Computed values

1. hydrogen-covered silicon (110) surface, reaction Si2H6(g) + H* → Si2H5* + H2(g) (exchange with a surface group; the molecule's Si atom gives one of its own H atoms to the leaving group, and takes the surface's) at a surface Si atom, 1.25 nm² cell: HSE06-D3(BJ)//r2SCAN+rVV10 (remark: not checked against measurements) pre-reaction adsorption energy, negative when bound -0.33 eV, reaction energy from separated reactants to separated products -0.40 eV, reaction energy ΔE, separated reactants → adsorbed products (before desorption) -0.46 eV, desorption energy of the gas-phase product 0.06 eV
2. α-cristobalite SiO2 cut along the (101) plane and hydroxylated to 4.9 Q³ Si–OH groups per nm², etch step (*O)2HfF2 + H2O(g) → (*O)HfF2(OH) + *OH (H2O breaking the Hf-O back bond; once the site has reacted with 1 HF; Hf in place of the reacting Si atom; the site also has a dative bond to *OH), 1.63 nm² cell: rev-vdW-DF2//r2SCAN+rVV10 (remark: not checked against measurements) initial-state adsorption energy Ead (negative for binding) -0.89 eV, ΔE (separated reactants → product) -0.02 eV
3. H-terminated Si(001)-(2×1) except at the reaction site, reaction BCl3(g) → BCl2* + Cl* (dissociative adsorption; BCl2 goes to the Ge atom and Cl to the Si atom) at the two atoms of one dimer (bare Si and bare Ge), 2.36 nm² cell: ωB97M-V//r2SCAN+rVV10 (remark: not checked against measurements) pre-reaction adsorption energy, negative when bound -0.50 eV, reaction energy ΔE, separated reactants → product -2.26 eV
4. hydroxylated wurtzite ZnO(0001), with 5.6 bridging OH per nm², reaction O-H* + MoO2Cl2 → O-MoO2Cl* + HCl (first ligand exchange), 1.08 nm² cell: ωB97M-V//r2SCAN+rVV10 (remark: not checked against measurements; a more strongly bound state lies off this path; other bonds change too; the polar slab has an unscreened field) pre-reaction adsorption energy, negative when bound -3.04 eV
5. β-phase Si3N4 (0001) surface functionalized with NH2 at 6.0 groups/nm² and NH at 6.0 groups/nm², etch step (*N)2(*NH)SiF + H2O(g) → (*N)2SiF(OH)···*NH2 (H2O adding across the Si-N back bond (to *NH); biaxially strained by +4%), 1.62 nm² cell: HSE06-D3(BJ)//r2SCAN+rVV10 (remark: not checked against measurements) initial-state adsorption energy Ead (negative for binding) -0.40 eV, ΔE (separated reactants → product) 0.54 eV
6. OH-terminated 4H-SiC(0001) (one OH per surface Si atom), etch step (*C)3Si(OH) + HF(g) → (*C)3SiF + H2O(g) (HF replacing OH), 0.98 nm² cell: HSE06-D3(BJ)//r2SCAN+rVV10 (remark: not checked against measurements; on the hexagonally stacked one of this polytype's two terraces) initial-state adsorption energy Ead (negative for binding) -0.48 eV, reaction energy from separated reactants to separated products -0.10 eV, energy of the adsorbed products relative to the separated reactants -0.56 eV, desorption energy E_des of the volatile product 0.45 eV
7. aminated m-HfO2(001) with 3.8 bridging NH2 and 3.8 bridging OH per nm², etch step *Hf + *OH + HF(g) → *Hf-F + H2O(g) (HF turning OH into H2O), 1.06 nm² cell: r2SCAN+rVV10 (remark: not checked against measurements; the surface is metastable, as it has a lower form) binding energy of the reactant on the surface before reaction (negative if bound) -0.49 eV
8. H-terminated Ge(001)-(2×1) except at the reaction site, reaction SnH4(g) → SnH3* + H* (dissociative adsorption) at the two atoms of one dimer (bare Ge and bare Ge), 2.56 nm² cell: RPBE//r2SCAN+rVV10 (remark: not checked against measurements) pre-reaction adsorption energy, negative when bound 0.16 eV, reaction energy ΔE, separated reactants → product -1.28 eV
9. ZrO2(-111) (monoclinic phase, bare surface), etch step CH3Cl(g) → CH3 (on 1 O) + Cl (on 1 Zr) (CH3Cl breaking its C-Cl bond), 1.33 nm² cell: ωB97M-V//r2SCAN+rVV10 (remark: not checked against measurements) binding energy of the reactant on the surface before reaction (negative if bound) -0.79 eV, ΔE_rxn (separated reactants → product) -1.58 eV
10. Mo(110), with half a layer of O in threefold hollows (2×1), etch step HBr(g) → Br (on 3 Mo) + H (on 1 O) (HBr splitting its H-Br bond, starting over Mo and O), 1.12 nm² cell: rev-vdW-DF2//r2SCAN+rVV10 (remark: not checked against measurements) binding energy of the reactant on the surface before reaction (negative if bound) -0.41 eV, ΔE_rxn (separated reactants → product) -1.43 eV
11. amorphous Al2O3 with 7.2 OH per nm², etch step HCl(g) → Cl (held as an anion, near the surface but with no covalent bond to it) + H (on 1 OH) (HCl splitting its H-Cl bond, starting over Al and O), 1.11 nm² cell: rev-vdW-DF2//r2SCAN+rVV10 (remark: not checked against measurements; one patch of a glass that a learned potential made; the surface is metastable, as it has a lower form) binding energy of the reactant on the surface before reaction (negative if bound) -0.48 eV, ΔE_rxn (separated reactants → product) -1.10 eV
12. bare bixbyite In2O3(111), ligand transfer O* + NbF5 → O-NbF4* + F*, which hands F to a top In atom (originally bonded to 5 O), 1.78 nm² cell: r2SCAN+rVV10 (remark: not checked against measurements) binding energy of the reactant on the surface before reaction (negative if bound) -2.57 eV, ΔE_rxn (separated reactants → product) -2.11 eV, reaction energy ΔE = E(product) − E(separated reactants), most favorable site found -2.17 eV
13. clean GaN(10-10), reaction NH3(g) → NH2* + H* (dissociative adsorption; NH2 goes to the Al atom and H to the N atom) at two bonded surface atoms (bare Al and bare N), 1.32 nm² cell: ωB97M-V//r2SCAN+rVV10 (remark: not checked against measurements) pre-reaction adsorption energy, negative when bound -1.94 eV
14. H-covered 2×2 In0.5Ga0.5P(001) surface, reaction In(CH3)3(g) + H* → In(CH3)2* + CH4(g) (exchange with a surface group; the molecule's C atom bonds to the surface group's H atom, and the rest of the molecule stays on the surface) at a surface P atom, one H on each dimer, 1.28 nm² cell: r2SCAN+rVV10 (remark: not checked against measurements; one random arrangement of the alloy) pre-reaction adsorption energy, negative when bound -1.04 eV, reaction energy from separated reactants to separated products -1.29 eV, reaction energy ΔE, separated reactants → adsorbed products (before desorption) -1.54 eV, desorption energy of the gas-phase product 0.25 eV
15. H/GaN(0001), reaction Mg(C5H5)2(g) + H* → MgC5H5* + C5H6(g) (exchange with a surface group; the molecule's C atom bonds to the surface group's H atom, and the rest of the molecule stays on the surface) at a surface Ga atom, H on three top atoms in four, 1.05 nm² cell: HSE06-D3(BJ)//r2SCAN+rVV10 (remark: not checked against measurements; other bonds change too) pre-reaction adsorption energy, negative when bound -1.31 eV, reaction energy from separated reactants to separated products 0.65 eV, reaction energy ΔE, separated reactants → adsorbed products (before desorption) -0.21 eV, desorption energy of the gas-phase product 0.85 eV
16. bare (110) surface of In0.5Ga0.5As, etch step HF(g) → F (on 1 In) + H (on 1 As) (HF splitting its H-F bond, starting over In and As), 1.46 nm² cell: rev-vdW-DF2//r2SCAN+rVV10 (remark: not checked against measurements; the alloy is an ordered stand-in) initial-state adsorption energy Ead (negative for binding) -0.52 eV, ΔE (separated reactants → product) -0.44 eV, energy of the same dissociation (from the separated reactants to its lowest product found, which may be bonded otherwise than in the equation) -0.55 eV